{"formula": "otherwise clean In0.5Ga0.5As(110)", "case": "reaction CH3* + H* → CH4(g) (recombinative desorption) at two bonded surface atoms (Ga-CH3 and As-H), 1.46 nm² cell", "xc": "transition-state theory on RPBE//r2SCAN+rVV10", "remark": "r2SCAN+rVV10 missed its lab check on barriers; a higher saddle may lie on the way; one random arrangement of the alloy", "log10 of k in 1/s for the activated step at a temperature of 400 °C": 2.7, "log10 of k in 1/s for the activated step at a temperature of 550 °C": 4.6, "log10 of k in 1/s for the activated step at a temperature of 700 °C": 5.9}
{"formula": "low-cristobalite SiO2(101) with 4.9 single silanol groups per square nanometre", "case": "reaction O-H* + O-HfCl3* → (O)2HfCl2* + HCl (later ligand exchange; following O-H* + HfCl4 → O-HfCl3* + HCl; the grafted Hf is bonded to one O and one OH of the surface), 1.63 nm² simulation cell", "xc": "transition-state theory on RPBE//r2SCAN+rVV10", "remark": "r2SCAN+rVV10 missed its lab check on barriers", "log10 of k in 1/s for the activated step at a temperature of 100 °C": 6.4, "log10 of k in 1/s for the activated step at a temperature of 200 °C": 7.8, "log10 of k in 1/s for the activated step at a temperature of 300 °C": 8.8, "log10 of k in 1/s for the activated step at a temperature of 400 °C": 9.4}
{"formula": "bare Si(001)-2×1 surface", "case": "reaction SbH3(g) → SbH2* + H* (dissociative adsorption) at the two atoms of one dimer (bare Si and bare Si), 2.36 nm² simulation cell", "xc": "transition-state theory on RPBE//r2SCAN+rVV10", "remark": "r2SCAN+rVV10 missed its lab check on barriers; a lower path may exist", "log k (base 10, s⁻¹) referenced to the adsorbed state, T = 800 °C": 10.6}
{"formula": "H-covered Si(001)-2×1", "case": "reaction H* + H* → H2(g) (recombinative desorption) at neighbouring atoms of two dimers in one row (Si-H and C-H), 2.36 nm² cell", "xc": "transition-state theory on HSE06-D3(BJ)//r2SCAN+rVV10 with a ωB97M-V cluster correction", "remark": "r2SCAN+rVV10 missed its lab check on barriers", "log10 of k in 1/s for the activated step at a temperature of 400 °C": -12.6, "log10 of k in 1/s for the activated step at a temperature of 600 °C": -6.5, "log10 of k in 1/s for the activated step at a temperature of 800 °C": -2.8, "log10 of k in 1/s for the activated step at a temperature of 1000 °C": -0.1}
{"formula": "bare Si(001)-2×1 surface", "case": "reaction Ge2H6(g) → Ge2H5* + H* (dissociative adsorption) at the two atoms of one dimer (bare Ge and bare Ge), 2.36 nm² simulation cell", "xc": "transition-state theory on rev-vdW-DF2//r2SCAN+rVV10", "remark": "r2SCAN+rVV10 missed its lab check on barriers; a barrierless path may exist", "log k (base 10, s⁻¹) referenced to the adsorbed state, T = 800 °C": 9.2, "log k (base 10, s⁻¹) referenced to the adsorbed state, T = 1000 °C": 9.6}
{"formula": "β-Si3N4(0001) with 6.0 surface NH2 and 6.0 surface NH species per square nanometre", "case": "reaction N-HfCl3* + NH3 + NH3 → N-HfCl2(NH2)* + NH3·HCl (co-reactant's ligand exchange; following N-H* + HfCl4 → N-HfCl3* + HCl; the grafted Hf is bonded to one N and three NH2 of the surface), 1.50 nm² simulation cell", "xc": "transition-state theory on HSE06-D3(BJ)//r2SCAN+rVV10", "remark": "r2SCAN+rVV10 missed its lab check on barriers; the products lie above the transition state", "log k (base 10, s⁻¹) referenced to the adsorbed state, T = 100 °C": 1.5, "log k (base 10, s⁻¹) referenced to the adsorbed state, T = 200 °C": 3.4, "log k (base 10, s⁻¹) referenced to the adsorbed state, T = 300 °C": 4.6, "log k (base 10, s⁻¹) referenced to the adsorbed state, T = 400 °C": 5.4}
{"formula": "diamond(111), with one H on each top C atom", "case": "reaction C-H* + MoO2Cl2 → C-MoO2Cl* + HCl (ligand exchange on a hydrogen-ended surface), 0.88 nm² cell", "xc": "transition-state theory on HSE06-D3(BJ)//r2SCAN+rVV10", "remark": "not checked against measurements; its electronic state is in doubt", "log k (base 10, s⁻¹) referenced to the adsorbed state, T = 100 °C": -33.9, "log k (base 10, s⁻¹) referenced to the adsorbed state, T = 200 °C": -24.0, "log k (base 10, s⁻¹) referenced to the adsorbed state, T = 300 °C": -17.6, "log k (base 10, s⁻¹) referenced to the adsorbed state, T = 400 °C": -13.0}
{"formula": "Ge(111) with a monolayer of H (one on each outermost Ge atom)", "case": "etch step (*Ge)3GeH + H2O(g) + NH3(g) → (*Ge)3Ge(OH) + H2(g) + NH3(g) (H2O replacing H, with NH3 as the proton's relay), lateral cell size: 1.25 nm²", "xc": "transition-state theory on HSE06-D3(BJ)//r2SCAN+rVV10 with a CCSD(T) cluster correction", "remark": "r2SCAN+rVV10 missed its lab check on barriers", "decadic logarithm of the barrier-crossing rate constant in s⁻¹ from the adsorbed state at 25 °C": -17.2, "decadic logarithm of the barrier-crossing rate constant in s⁻¹ from the adsorbed state at 250 °C": -5.4, "decadic logarithm of the barrier-crossing rate constant in s⁻¹ from the adsorbed state at 600 °C": 0.8}